Simulation summary

Task: estimate the r²SCAN+rVV10 result for a free-standing (010) slab of antipolar orthorhombic (Pbca) ZrO2 with 6 cation layers (2 oxygen per 51 Å² of each face exchanged for 2 fluorine apiece, indices for lattice parameters 10.1, 5.3 and 5.1 Å) (remark: not checked against measurements).
Answer: diagonal component of the surface stress tensor along the 5.08 Å cell edge (tension positive) -0.45 N/m, surface stress in the in-plane direction orthogonal to the 5.08 Å edge of the surface cell (positive values tensile) -0.47 N/m and magnitude of the surface stress fxy (x along the 5.08 Å cell edge) 0.01 N/m